Crystal, Symmetry, Case, Method, Remark, Result
Ni1 Pt1 Ti1 Zn1, I4̄m2, "neutral Zn vacancy (V_Zn), 32 atoms per supercell", HSE06, "doubtful: the average over energy may be far from the value at the Fermi level itself, and can even change the other way", density of states within about 0.4 eV of the Fermi level 0.267 states/eV per atom
As1 F10 Ge2 Sb1, P1, -, HSE06, -, theoretical band gap 5.5 eV
Pd2Ni, I4/mmm, "(001) surface, 5.4 Å film", WC, -, net moment 0.5 μB/atom
Ba1 Ga1 Zn1, Pnma, "(010) surface plane, t_film = 9.7 Å", r²SCAN+D4+SOC, -, work function 2.4 eV
Cr1 Na3 O4, I4̄2m, -, PET-OMat-S (machine-learned potential), -, shear modulus (Hill average) 16.99 GPa; Young's modulus (Hill average) 45.54 GPa; elastic constant C11 66.91 GPa; elastic constant C12 35.99 GPa; elastic constant C13 41.73 GPa; elastic constant C33 55.29 GPa
Ca3 La3 Pd4, C2, "neutral La vacancy (V_La) (site 1 of 2), 30 atoms per supercell", r²SCAN+SOC, -, density of states within about 0.4 eV of the Fermi level 0.625 states/eV per atom
alpha-Mg₂C₃, -, -, AM05, -, shear modulus (Hill average) 45.42 GPa; Young's modulus (Hill average) 117.1 GPa; Poisson's ratio (Hill average) 0.289; longitudinal speed of sound in a polycrystal 8.267 km/s; transverse speed of sound in a polycrystal 4.501 km/s; elastic Debye temperature 643.4 K
InGaAs2, -, "(110) film, about 8 Å thick", HSE06, -, theoretical smallest direct gap 1.733 eV
δ′-Ti₂N, I4₁/amd, "(101) surface plane, t_film = 14.9 Å", SG4, -, density of states within about 0.2 eV of the Fermi level 0.677 states/eV per atom
BaTiF5, C2/c, "neutral F vacancy (site 1 of 3), 42-atom cell, from the pure elements", SevenNet-0 (machine-learned potential), -, defect formation energy 5.7 eV
B1 Hf3 Se3, P2₁/m, "(010) surface plane, t_film = 3.6 Å", r²SCAN, -, electron affinity 4.2 eV
SbSeCl, R-3m, "sheet, 3 layers", HSE06+D3, -, mean electron mass 0.20 m_e